HSE06 on r2SCAN+rVV10 geometries gives ZrO2 (polar orthorhombic Pca2₁) doped with Ca on 9.38% of the cation sublattice and charge-balanced by vacancies on 4.69% of O sites (zero stress, single Zr29Ca3O61 SQS, lowest-energy unconstrained switching path found, 32 f.u. reversed) (remark: not checked against measurements; the polar phase is strongly distorted) a switching barrier of 63.7 meV per formula unit.
r2SCAN predicts that HfO2 (polar orthorhombic Pca2₁) doped with Dy on 12.5% of the cation sublattice and charge-balanced by vacancies on 3.12% of O sites (mechanically free, single SQS configuration Hf28Dy4O62, uniform polarization flip, spacer layers turn polar and polar layers turn into spacers) (remark: not checked against measurements) has a switching barrier of 49.7 meV per formula unit, an energy of the reversed state relative to the start, with the dopants left in place of 40.9 meV per formula unit and a spontaneous polarization (half the charge switched along c) of 41.5 μC/cm².
r2SCAN+rVV10 predicts that Hf0.5Zr0.5O2 (polar orthorhombic Pca2₁) doped with Gd on 12.5% of the cation sublattice and charge-balanced by vacancies on 3.12% of O sites (zero stress, single Hf14Zr14Gd4O62 SQS, lowest-energy unconstrained switching path found, 32 f.u. reversed) (remark: not checked against measurements) has a switching barrier of 63.1 meV per formula unit.
HSE06 on r2SCAN+rVV10 geometries predicts that polar orthorhombic (Pca21) Hf0.5Zr0.5O2 with In on 3.12% of the cation sites and Ta on 3.12% of the cation sites (stress-free, one quasi-random Hf15Zr15InTaO64 cell, uniform polarization reversal with oxygen crossing the cation planes, through Pbcm) (remark: not checked against measurements) has a switching barrier of 180.2 meV per formula unit.
PBEsol predicts that polar orthorhombic Hf0.5Zr0.5O2 with Ti substituting for 6.25% of the cations (-1% biaxially strained (001) film, disorder represented by a single Hf15Zr15Ti2O64 SQS, concerted polarization flip along the tetragonal pathway) (remark: not checked against measurements) has a switching barrier of 80.9 meV per formula unit, an energy of the reversed state relative to the start, with the dopants left in place of 2.2 meV per formula unit and a spontaneous polarization (half the charge switched along c) of 58.3 μC/cm².
r2SCAN+rVV10 predicts that polar Pca2₁ HfO2 with cation-site fractions of 3.12% Sc and 3.12% Nb (mechanically free, single SQS configuration Hf30ScNbO64, uniform polarization flip, spacer layers turn polar and polar layers turn into spacers) (remark: not checked against measurements; another path to the same state is lower) has a switching barrier of 86.4 meV per formula unit.
r2SCAN predicts that polar orthorhombic ZrO2 with Ge substituting for 6.25% of the cations (0% biaxially strained (001) film, disorder represented by a single Zr30Ge2O64 SQS, concerted polarization flip along the tetragonal pathway) (remark: not checked against measurements) has a switching barrier of 20.0 meV per formula unit, an energy of the reversed state relative to the start, with the dopants left in place of 10.4 meV per formula unit and a spontaneous polarization (half the charge switched along c) of 40.6 μC/cm².
r2SCAN predicts that polar orthorhombic (Pca21) Hf0.5Zr0.5O2 with La on 6.25% of the cation sites and F on 3.12% of the anion sites (stress-free, one quasi-random Hf15Zr15La2O62F2 cell, uniform polarization reversal with oxygen crossing the cation planes, through Pbcm) (remark: not checked against measurements) has a switching barrier of 158.6 meV per formula unit, an energy of the reversed state relative to the start, with the dopants left in place of 7.4 meV per formula unit and a spontaneous polarization (half the charge switched along c) of 67.9 μC/cm².
HSE06 on r2SCAN+rVV10 geometries predicts that polar Pca2₁ HfO2 with cation-site fractions of 6.25% La and 6.25% Ta (zero stress, single Hf28La2Ta2O64 SQS, homogeneous polarization switching via the tetragonal phase) (remark: not checked against measurements) has a switching barrier of 53.3 meV per formula unit.
LDA predicts that polar orthorhombic (Pca21) ZrO2 with Ti on 6.25% of the cation sites ((111) film at 0% biaxial strain, one quasi-random Zr30Ti2O64 cell, uniform polarization reversal with the polar and spacer layers swapping roles) (remark: not checked against measurements) has a switching barrier of 38.3 meV per formula unit, an energy of the reversed state relative to the start, with the dopants left in place of 0.0 meV per formula unit and a spontaneous polarization (half the charge switched along c) of 56.9 μC/cm².
HSE06 on r2SCAN+rVV10 geometries predicts that charge-compensated La/Gd co-doped polar orthorhombic HfO2 (Pca2_1) with La on 6.25% and Gd on 6.25% of cation sites and vacancies on 3.12% of O sites (mechanically free, single SQS configuration Hf28La2Gd2O62, uniform polarization flip, spacer layers turn polar and polar layers turn into spacers) (remark: not checked against measurements; includes an atom's hop to another site) has a switching barrier of 59.8 meV per formula unit.
LDA predicts that Hf0.5Zr0.5O2 (polar orthorhombic Pca2₁) doped with La on 6.25% of the cation sublattice and charge-balanced by vacancies on 1.56% of O sites ((001) epitaxial film, biaxial strain of +1%, alloy modelled by one Hf15Zr15La2O63 SQS, spatially uniform switching by oxygen transit through the metal planes, via Pbcm) (remark: not checked against measurements) has a switching barrier of 137.3 meV per formula unit, an energy of the reversed state relative to the start, with the dopants left in place of 5.1 meV per formula unit and a spontaneous polarization (half the charge switched along c) of 66.0 μC/cm².
HSE06 on r2SCAN+rVV10 geometries gives polar orthorhombic (Pca21) Hf0.5Zr0.5O2 with La on 6.25% of the cation sites and Ta on 6.25% of the cation sites (stress-free, one quasi-random Hf14Zr14La2Ta2O64 cell, uniform polarization reversal through the tetragonal structure) (remark: not checked against measurements) a switching barrier of 38.4 meV per formula unit.
LDA predicts that HfO2 (polar orthorhombic Pca2₁) doped with Ca on 3.12% of the cation sublattice and charge-balanced by vacancies on 1.56% of O sites ((001) film, in-plane biaxial strain -1%, a single quasi-random Hf31CaO63 configuration, best (lowest) unconstrained path found for reversing P in 32 f.u.) (remark: not checked against measurements; the path passes a structure below both polar states) has a switching barrier of 33.3 meV per formula unit.
r2SCAN+rVV10 predicts that polar Pca2₁ Hf0.5Zr0.5O2 with cation-site fractions of 3.12% La and 3.12% Ta (zero pressure, single Hf15Zr15LaTaO64 SQS realization, uniform (no nucleation or domain walls) switching via Pbcm with through-plane O displacement past the cations) (remark: not checked against measurements) has a switching barrier of 142.9 meV per formula unit, an energy of the reversed state relative to the start, with the dopants left in place of 0.7 meV per formula unit and a spontaneous polarization (half the charge switched along c) of 67.5 μC/cm².
PBEsol predicts that wurtzite-structure AlN alloyed with Y at 25% cation-site occupancy, Y atoms filling entire columns along c (Al36Y12N48 cell relaxed to zero stress, P reversal in 48 f.u., lowest-energy path obtained with no constraints imposed) (remark: not checked against measurements) has a switching barrier of 75.6 meV per formula unit.